{"compound": "single Ir adatom on bare C54-TiSi2(001)", "method": "rev-vdW-DF2", "remark": "the same calculation in r2SCAN+rVV10 missed its lab check on barriers; the adatom is metastable, as it's lower once it enters or rearranges the surface; it may sink or react before it hops; the thin slab distorts; the surface is metastable, as it has a lower form", "lowest hopping diffusion barrier [eV]": 0.506}
{"compound": "Ni adatom on monolayer WSe₂, biaxial tensile strain ε = 3%, single-adatom limit", "method": "HSE06//r2SCAN+rVV10", "remark": "the same calculation in r2SCAN+rVV10 missed its lab check on barriers; the adatom is metastable, as it's lower once it enters or rearranges the surface", "lowest hopping diffusion barrier [eV]": 0.915}
{"compound": "Co on Ru(0001)-supported pseudomorphic bilayer Pd (one adatom)", "method": "RPBE", "remark": "not checked against measurements; the added element's arrangement is assumed", "lowest hopping diffusion barrier [eV]": 0.104}
{"compound": "W on Ir(111)-supported pseudomorphic bilayer Cu (one adatom)", "method": "r2SCAN+rVV10", "remark": "not checked against measurements; the adatom is metastable, as it's lower once it enters or rearranges the surface; it may sink or react before it hops; it's partly embedded in the top layer; functionals disagree on its spin; the added element's arrangement is assumed", "lowest hopping diffusion barrier [eV]": 0.448}
{"compound": "isolated Nb adatom on Al(111)", "method": "DFT-PBEsol", "remark": "the same calculation in r2SCAN+rVV10 missed its lab check on barriers; functionals disagree on its spin", "lowest hopping diffusion barrier [eV]": 0.113, "exchange diffusion barrier with a surface atom [eV]": 0.479}
{"compound": "isolated aluminum adatom supported on monolayer hexagonal BN", "method": "HSE06//r2SCAN+rVV10", "remark": "the same calculation in r2SCAN+rVV10 missed its lab check on barriers", "lowest hopping diffusion barrier [eV]": 0.020}
{"compound": "isolated F adatom on Rh(111)", "method": "r2SCAN+rVV10", "remark": "this method missed its lab check on barriers; the slab's magnetism may be an artefact", "lowest hopping diffusion barrier [eV]": 0.157}
{"compound": "isolated Nb adatom on Mo(100)", "method": "RPBE", "remark": "the same calculation in r2SCAN+rVV10 missed its lab check on barriers", "lowest hopping diffusion barrier [eV]": 1.120, "exchange diffusion barrier with a surface atom [eV]": 1.546}
{"compound": "single Cl adatom on a clean WC(0001) slab terminated by W", "method": "r2SCAN+rVV10", "remark": "this method missed its lab check on barriers", "lowest hopping diffusion barrier [eV]": 0.774}
{"compound": "a single Ta adatom on Co(0001) under 1.5% of biaxial tension", "method": "RPBE", "remark": "not checked against measurements", "lowest hopping diffusion barrier [eV]": 0.291}
{"compound": "isolated Bi adatom on Au(100)", "method": "DFT-PBEsol", "remark": "the same calculation in r2SCAN+rVV10 missed its lab check on barriers", "lowest hopping diffusion barrier [eV]": 0.863}
{"compound": "single nickel adatom on titanium (0001) subjected to 1.5% in-plane biaxial compression", "method": "DFT-PBEsol", "remark": "not checked against measurements; the program warned about an electronic state", "lowest hopping diffusion barrier [eV]": 0.192}